Q: What does DFT-r2SCAN give for chlorine interstitial in low-density a-InGaZnO4 with a density of 5.53 g cm⁻³ (charge -1, as a chloride ion, with Cl bonded to Ga at 2.37 Å, Zn at 2.43 Å) (remark: a learned potential made the glass)?
A: The largest harmonic vibrational wavenumber with only the defect atoms free to move is 268 cm⁻¹ and the net Bader charge of that chlorine atom is -0.64 e.

Task: estimate the DFT-r2SCAN result for Al on Si's site in β-Si3N4 in P63/m (in its lowest form at each charge) (remark: not checked against measurements).
Answer: (-1/0) level relative to the valence band maximum 0.18 eV, d(E_T − E_V)/dp, 0/-1 level 0 meV/GPa and rate of change with pressure of E_C − E_T for the (0/-1) level 15 meV/GPa

Task: estimate the DFT-r2SCAN result for the Σ11(441)/(-2-25)[1-10] asymmetric tilt GB in fcc Al (remark: not checked against measurements; a lower structure may exist).
Answer: work of decohesion to relaxed, pristine free surfaces 1.66 J m⁻²

Q: What does rev-vdW-DF2 give for CNH* → CN* + H* on the Sc/Si-terminated ScSi(010) surface (lattice constants c < a < b)?
A: The d_TS(N-H), breaking bond is 1.45 Å, the magnitude of the TS imaginary frequency with the slab atoms held fixed is 1039 cm⁻¹, the net adsorbate charge at the transition state from Bader analysis is -1.15 e and the zero-point energy correction to the forward activation energy is -0.17 eV.

Task: estimate the LAK on r²SCAN geometries result for an O vacancy (charge +1; the missing O was bonded to 1 Ga and 2 Zn; nearest metals Ga at 1.9 Å, Zn at 2.3 Å, Zn at 2.5 Å, Ga at 3.3 Å and Ga at 3.5 Å) in amorphous Ga-Zn oxide (Ga:Zn = 5:1) (remark: not checked against measurements; a learned potential made the glass; this form is never the stable one in HSE06).
Answer: rms width of the whole ESR spectrum from In, Ga and H hyperfine coupling 99.7 mT, standard deviation of the full EPR spectrum due to In, Ga and H hyperfine splittings excluding the largest-contributing nucleus 3.7 mT and normalized participation ratio of the spin density (~170-atom cell) 0.028

Task: estimate the HSE06-D3(BJ)//r²SCAN+rVV10 result for the reaction Al(OCH3)2* + F* + CH3OH(g) → Al(OCH3)3* + HF(g) at a top Al atom (originally bonded to 4 F and 2 O) on amorphous AlOF (in a rebuilt form of the surface, 1.39 nm² cell) (remark: not checked against measurements; one site of one small amorphous model).
Answer: reaction energy of the ligand uptake step 0.28 eV

Q: What does DFT-r2SCAN give for a free-standing 1.24 nm diameter [100] nanowire of TaAs in I4_1md (wire stoichiometry Ta12As12, 24-atom 1D unit cell, axial current, 300 K, resolved by projection on spheres around the atoms) (remark: partly reconstructed from the ideal cut; magnetic here, unlike the bulk, perhaps spuriously; its moments gain little, and may vanish with more k-points; very sensitive to the Fermi level)?
A: The proportion of the total ballistic conductance G_bal on atoms with reduced coordination is 63.0 %.

Q: What does r²SCAN + T-matrix and Boltzmann transport give for P_N in AlN (direction-averaged value for charge-neutral defects) (remark: this method missed its lab check)?
A: The lattice thermal conductivity κ_L (300 K, 1e17 defects/cm³) is 344 W/(m K), the k_L (300 K, defect conc. 1e18 cm⁻³) is 339 W/(m K), the lattice thermal conductivity (LTC) with 1 × 10^19 defects/cm^3 at T = 300 K is 300 W/(m K), the lattice contribution to the thermal conductivity at 300 K with 1 × 10²⁰ defects per cm³ is 188 W/(m K) and the κ_ph (T = 300 K, n_def = 1 × 10²¹ cm⁻³) is 79.8 W/(m K).

Task: estimate the DFT-PBEsol result for Hf2Zn in I4/mmm (r2SCAN-relaxed structure).
Answer: ballistic conductance per unit area across the (001) plane 0.422 ×10¹⁵ S/m², ballistic conductance per unit area across the (100) plane 0.673 ×10¹⁵ S/m², ballistic conductance per unit area across the (110) plane 0.657 ×10¹⁵ S/m², ballistic conductance per unit area across the (101) plane 0.660 ×10¹⁵ S/m² and ballistic conductance per unit area across the (111) plane 0.651 ×10¹⁵ S/m²

Q: What does r²SCAN-D4//ωB97X-D3(BJ) give for the gas-phase dissociative electron attachment e⁻ + SiEt(NMe2) → SiEt + NMe2⁻ (remark: not checked against measurements)?
A: The thermodynamic threshold (T = 0 K) is 3.36 eV.

Q: What does BEEF-vdW on rescaled rev-vdW-DF2 geometries give for Ge_Al in CuAl2(001) (θ phase, Al termination, depth 2.3 Å) (remark: the same calculation in rev-vdW-DF2 missed its lab check on pure metals; reference state: not fully relaxed; reference state: run without spin, though it may be magnetic)?
A: The seg. energy (ref. like site at depth 4.7 Å, negative favors this site) is 0.03 eV.

Task: estimate the r²SCAN-D4//PBE0-D3(BJ) result for the gas-phase reaction [SrCl2]2 → 2 SrCl2 (remark: not checked against measurements).
Answer: Δ_dissH(298 K) 233.7 kJ mol⁻¹